First-principles data

- Cd8SeTe7 (Pmm2), on the lattice of Hg8SeTe7: LDA theoretical smallest direct gap 0.275 eV
- ordered Zr$_{0.75}$Ti$_{0.25}$Se$_2$ (Cmmm, #65): sX-LDA theoretical smallest direct gap 0.231 eV
- Al6N2P3As (P3m1), +1% biaxial strain in the (0001) plane: LAK theoretical smallest direct gap 0.199 eV
- C3H3BrN2S3 (P21/m), -1.5% biaxial strain in the (001) plane, other dimensions held: HSE06+D3(BJ) theoretical smallest direct gap 2.306 eV
- Bi$_2$Ge$_2$O$_7$ (C2/m, #12): MN15 theoretical smallest direct gap 4.840 eV, median energy of the optical transitions 10.20 eV
- LuAgS$_2$ (I4$_1$md, #109): DD-r²SCANH theoretical smallest direct gap 3.471 eV
- C$_2$N$_4$O$_4$Te$_3$ (C2/c, #15): r²SCAN theoretical smallest direct gap 0.899 eV
- InSiTe$_3$, free-standing 2D crystal, both in-plane lattice constants changed by -3%: HSE06 theoretical smallest direct gap 1.522 eV, energy relative to the unstrained cell 18.98 meV/atom, mean in-plane stress, positive in tension -2.494 N/m